orthorhombic Pd2B (010) deposited on orthorhombic Ba5Sb4 (100) by r²SCAN+rVV10 -> shortest distance across the interface 2.62 angstrom, potential step due to the interface dipole 0.488 eV
D03 LaMg3 (111) deposited on orthorhombic Fe3C (010) by r²SCAN+rVV10 -> shortest distance across the interface 2.18 angstrom
hexagonal WC (10-10) deposited on tetragonal MgH2 (100) by r²SCAN+rVV10 -> shortest distance across the interface 1.10 angstrom, potential step due to the interface dipole 2.26 eV
bcc Nb (110) deposited on rhombohedral RbNdSe2 (10-14) by r²SCAN+rVV10 -> shortest distance across the interface 2.64 angstrom, potential step due to the interface dipole 2.20 eV
Fm-3m Cu(111) on P42/ncm AuI(001) by r²SCAN+rVV10 -> shortest distance across the interface 2.86 angstrom, potential step due to the interface dipole 0.737 eV
hexagonal HfB2 (0001) deposited on trigonal Ge2As2Te5 (0001) by r²SCAN+rVV10 -> shortest distance across the interface 2.74 angstrom, potential step due to the interface dipole 0.638 eV
hexagonal Zn (0001) deposited on orthorhombic Ag3AsS4 (010) by r²SCAN+rVV10 -> shortest distance across the interface 2.43 angstrom, potential step due to the interface dipole -0.838 eV
Fm-3m Al(111) on P21/c La2SiO5(100) by r²SCAN+rVV10 -> shortest distance across the interface 1.83 angstrom, potential step due to the interface dipole 2.32 eV
L10 MnPt (001) deposited on orthorhombic SiS2 (010) by r²SCAN+rVV10 -> shortest distance across the interface 2.37 angstrom, potential step due to the interface dipole -0.609 eV
rhombohedral RbSmS2 (10-14) deposited on trigonal SiO2 (10-10) by r²SCAN+rVV10 -> shortest distance across the interface 2.09 angstrom
orthorhombic Nb5B6 (010) deposited on tetragonal Ca4Sb2O (001) by r²SCAN+rVV10 -> shortest distance across the interface 2.81 angstrom, potential step due to the interface dipole 1.29 eV
orthorhombic BaPdS2 (010) deposited on cubic Si (111) by r²SCAN+rVV10 -> shortest distance across the interface 2.22 angstrom
fcc Ag (111) deposited on X1-La2SiO5 (100) by r²SCAN+rVV10 -> shortest distance across the interface 2.42 angstrom, potential step due to the interface dipole 1.81 eV
hexagonal GaS (0001) deposited on 4H SiC (0001)A by r²SCAN+rVV10 -> shortest distance across the interface 2.63 angstrom
P63/mmc RhTe(10-10) on Pmc21 AlGaN2(100) [wurtzite (11-20)], fit 2 by r²SCAN+rVV10 -> shortest distance across the interface 2.11 angstrom, potential step due to the interface dipole 0.317 eV
Fm-3m Al(111) on R-3c Ga2O3(0001) by r²SCAN+rVV10 -> shortest distance across the interface 1.86 angstrom, potential step due to the interface dipole 0.895 eV